Calculated properties

Q: What does PET-OMat-S (machine-learned potential) give for Rh₃Te₈ (space group No. 148) (-0.75% uniaxial strain parallel to [11̄00])?
A: The volume is 25 Å³/atom.

Q: What does GW (G0W0 from PBE) give for ScYAl₂O₆ (space group No. 44)?
A: The calculated band gap is 6.2 eV.

Q: What does PET-OMat-S (machine-learned potential) give for ordered AlP₀.₅Sb₀.₅ (space group No. 160)?
A: The volume is 25 Å³/atom.

Q: What does PBEsol give for PbRu₂TiO₆ (space group No. 146)?
A: The density is 8.002 g/cm³, the mean distance to the nearest neighbour is 2.017 Å, the lattice constant a is 5.323 Å, the lattice constant c is 14.04 Å and the mean distance from the Ru site to its 6 nearest neighbours is 2.044 Å.

Task: estimate the GFN1-xTB (tight binding) result for NbMo₃Se₈ (space group No. 25) (-1.5% uniaxial strain parallel to [001]) (remark: doubtful: it relaxed to a cell whose proportions differ from the given one's by over 8%).
Answer: volume 19 Å³/atom

Q: What does PBE give for WVN₂ (space group No. 123) (keeping the NbVN₂ lattice)?
A: The calculated band gap is 0.0 eV.

Q: What does MEAM (force field) give for hcp Co (space group P63/mmc) (+2.4% biaxial strain in the (0001) plane)?
A: The energy relative to the unstrained cell is 13.65 meV/atom and the mean in-plane stress, positive in tension is 7.858 GPa.

Q: What does PBEsol give for Mo2As2O (space group R-3m) (-1.5% uniaxial strain along [0001])?
A: The density of states within about 0.2 eV of the Fermi level is 0.691 states/eV per atom, the energy relative to the unstrained cell is 2.745 meV/atom and the uniaxial stress, positive in tension is -3.012 GPa.